Within DFT-r2SCAN, a (10-1)-oriented surface of monoclinic Mg4Al3Cr4SbS16 (space group P2/m, monoclinic) is found to have a surface energy γ of 0.84 J/m^2.

Within DFT-r2SCAN, a (011)-oriented surface of orthorhombic BaRh2Ge4S6 (space group Pbca, orthorhombic) (remark: may be polar) is found to have a surface energy γ of 0.86 J/m^2.

Within DFT-r2SCAN, a (10-10)-oriented surface of hexagonal UReB3 (space group P6_3/mmc, hexagonal) is found to have a surface energy γ of 2.86 J/m^2.

The (310) surface of Cr3Ir7 (space group C2/m) was studied in DFT-r2SCAN, where its surface energy γ equals 2.83 J/m^2.

Within DFT-r2SCAN, a (111)-oriented surface of orthorhombic Ti12SnSb3 (space group Pmmm, orthorhombic) is found to have a surface energy γ of 1.68 J/m^2.

A (100)-oriented surface of orthorhombic Cs2PbBi2 (space group Ibam, orthorhombic) was studied in r²SCAN+rVV10, where its surface energy γ equals 0.23 J/m^2.

Within DFT-r2SCAN, the (061) surface of Y2AlH2 (space group Cmcm) is found to have a surface energy γ of 0.98 J/m^2.

The (312) surface of W2Si (space group I4/mcm) was studied in DFT-r2SCAN, where its surface energy γ equals 2.71 J/m^2.

A (103)-oriented surface of tetragonal BeCdSn2As4 (space group I-42m, tetragonal) was studied in r²SCAN+rVV10, where its surface energy γ equals 0.90 J/m^2.

The (001) surface of Sc2Zr3Ge4 (space group P21/c) was studied in DFT-r2SCAN, where its surface energy γ equals 1.60 J/m^2.

Within r²SCAN+U+rVV10, a (111)-oriented surface of tetragonal Cu3SiO4 (space group I-42m, tetragonal) (remark: perhaps lowered by a distortion) is found to have a surface energy γ of 0.90 J/m^2.

Within DFT-r2SCAN, the (110) surface of Cu2HgSnSe3S (space group Cm) is found to have a surface energy γ of 0.37 J/m^2.

The (130) surface of ScPdZn (space group Cmcm) was studied in DFT-r2SCAN, where its surface energy γ equals 1.31 J/m^2.

The (112) surface of TaMn2B4 (space group Immm) was studied in DFT-r2SCAN, where its surface energy γ equals 2.44 J/m^2.

Within DFT-r2SCAN, the (001) surface of YZr4N6 (space group Cmcm) is found to have a surface energy γ of 1.78 J/m^2.

A (001)-oriented surface of tetragonal Ba8Sr8ZrTi15O48 (space group I4mm, tetragonal) was studied in DFT-r2SCAN (remark: may be polar), where its surface energy γ equals 1.23 J/m^2.

Within DFT-r2SCAN, a (111)-oriented surface of cubic HfB12 (space group Fm-3m, cubic) is found to have a surface energy γ of 2.97 J/m^2.

The (102) surface of NbCoB2 (space group Pnma) was studied in DFT-r2SCAN, where its surface energy γ equals 3.26 J/m^2.

Within DFT-r2SCAN, a (31-3)-oriented surface of monoclinic Ta5Nb5Mo2 (space group C2/m, monoclinic) is found to have a surface energy γ of 2.49 J/m^2.

A (0001)-oriented surface of hexagonal PaAg2 (space group P6/mmm, hexagonal) was studied in r²SCAN+rVV10, where its surface energy γ equals 1.83 J/m^2.

Within r²SCAN+U, a (101)-oriented surface of triclinic CuNbO3F (space group P-1, triclinic) is found to have a surface energy γ of 0.65 J/m^2.

Within r²SCAN+rVV10, the (120) surface of TlVO3 (space group Pbcm) is found to have a surface energy γ of 0.36 J/m^2.

Within DFT-r2SCAN, a (021)-oriented surface of orthorhombic Ag3Al (space group Pmmn, orthorhombic) is found to have a surface energy γ of 0.90 J/m^2.

Within r²SCAN+U+rVV10, a (100)-oriented surface of tetragonal Sr2NiWO6 is found to have a surface energy γ of 1.38 J/m^2.

A (211)-oriented surface of tetragonal Nb5Si3 (space group I4/mcm, tetragonal) was studied in DFT-r2SCAN, where its surface energy γ equals 2.45 J/m^2.

A (110)-oriented surface of cubic WMo3 (space group Fm-3m, cubic) was studied in DFT-r2SCAN, where its surface energy γ equals 3.15 J/m^2.

A (001)-oriented surface of orthorhombic W2Mo3Si3 (space group Ibam, orthorhombic) was studied in DFT-r2SCAN, where its surface energy γ equals 2.42 J/m^2.

The (11-20) surface of Ag3In2 (space group P-3m1) was studied in DFT-r2SCAN, where its surface energy γ equals 0.78 J/m^2.

A (21-31)-oriented surface of hexagonal Hf3Cu4Si2 (space group P-62m, hexagonal) was studied in DFT-r2SCAN, where its surface energy γ equals 2.21 J/m^2.

Within DFT-r2SCAN, the (001) surface of Fe2GeO5 (space group P-1) is found to have a surface energy γ of 0.80 J/m^2.

Within r²SCAN+rVV10, the (102) surface of HfNi3 (space group Pmmn) (no spin) is found to have a surface energy γ of 2.62 J/m^2.

A (10-12)-oriented surface of hexagonal PrAuPb (space group P6_3/mmc, hexagonal) was studied in DFT-r2SCAN, where its surface energy γ equals 0.64 J/m^2.